compound	symmetry	case	theory	remark	E_surf [J/m2]
Ge1 Ta1 W1	P-62m, no. 189	(10-10) slab, film thickness 18.3 Å	HSE06	doubtful: it includes the strain energy of another functional's geometry	2.7
KAuS3	C2/c	(001) surface, 13.8 Å film	HSE06	-	0.1
Cs2 Sb1 Tl1	Imm2, no. 44	(010) slab, film thickness 9.4 Å	PBEsol	-	0.2
Sr2RhGa	R3m	(11-20) surface, 6.4 Å film	HSE06	doubtful: it includes the strain energy of another functional's geometry	0.7
Cd3 Mg2 S3 Se2	Imm2, no. 44	(100) slab, film thickness 6.2 Å	HISS	doubtful: it includes the strain energy of another functional's geometry	0.5
Br1 Ca4 I1 N2	R-3m, no. 166	(11-20) slab, film thickness 5.6 Å	PET-MAD-S 1.6 (machine-learned potential)	-	0.8
CaRu4Sn6	I-42m	(001) surface, 14.7 Å film	PBEsol	-	1.5
C1 Nb1 Ti2	C2/m, no. 12	(110) slab, film thickness 10.3 Å	r2SCAN+rVV10	doubtful: it includes the strain energy of another functional's geometry	2.6
Mo3 Nb2 Ti1	Amm2, no. 38	(010) slab, film thickness 9.1 Å	r2SCAN+D3(BJ)	-	3.0
Ge3 Ni2 Sc1	I4/mmm, no. 139	(101) slab, film thickness 7.7 Å	HSE06	doubtful: it includes the strain energy of another functional's geometry	1.5
Hf5Fe4Zn	P4/mmm	(101) surface, 12.2 Å film	HSE06	doubtful: it includes the strain energy of another functional's geometry	2.9
Ti3MoCu2	P4/mmm	(110) surface, 8.9 Å film	vdW-DF3-opt1	doubtful: it includes the strain energy of another functional's geometry	2.2